First-principles data

1. GeSiN$_2$O [P2$_1$]: DFT-PBE minimum atomic pair distance r$_{min}$ 1.640 angstrom
2. Pb3Se2Te [C2/c]: DFT-r2SCAN minimum atomic pair distance r$_{min}$ 3.049 angstrom
3. Na$_2$CdSnSe$_4$ [C2/m]: DFT-PBEsol minimum atomic pair distance r$_{min}$ 2.675 angstrom
4. HfTiSiGe [Pm]: DFT-PBEsol minimum atomic pair distance r$_{min}$ 2.456 angstrom
5. Ga2Al3Sb5 [Cm]: DFT-r2SCAN minimum atomic pair distance r$_{min}$ 2.654 angstrom
6. alpha-Bi2Pd [C2/m]: DFT-PBE minimum atomic pair distance r$_{min}$ 2.883 angstrom
7. ordered Ga$_{0.5}$Al$_{0.5}$As$_{0.5}$Sb$_{0.5}$ (11$\bar{2}$0) [P3m1], 4.2 Å thin film: DFT-PBEsol (remark: doubtful) minimum atomic pair distance r$_{min}$ 2.411 angstrom
8. Na$_2$ZnGeO$_4$ [C2/m]: DFT-PBE minimum atomic pair distance r$_{min}$ 1.907 angstrom